DFT results

Calculations on Re migration by the vacancy mechanism in OsAl (Pm-3m) (starting from Re on Os's site and a vacancy of Os, whose lowest pair has Re moved to Al's site) with RPBE on r2SCAN geometries (remark: not checked against measurements; the host rearranges differently round the pair and the lone vacancy) yield a vacancy–solute binding energy, positive for attraction of 0.05 eV.